{"compound": "Pnma FeB(110)/Pnnm CuSe2(101) junction", "method": "r2SCAN+rVV10", "work of separation [J/m2]": 1.62, "shortest nearest-neighbour distance across the interface [angstrom]": 1.97, "CPD [eV]": -0.36}
{"compound": "C2/c Pd5B2(100)/Pmc21 AlInN2(010) [wurtzite (10-10)] junction", "method": "r2SCAN+rVV10", "remark": "this method failed a lab check: work of separation", "work of separation [J/m2]": 2.57}
{"compound": "R-3m Sb(0001)/I41/a AgTcO4(001) junction", "method": "r2SCAN+rVV10", "remark": "this method failed a lab check: work of separation", "work of separation [J/m2]": 0.42}
{"compound": "Pnma NiGe(101)/Pnnm InS(100) junction", "method": "r2SCAN+rVV10", "remark": "this method failed a lab check: work of separation", "work of separation [J/m2]": 1.37}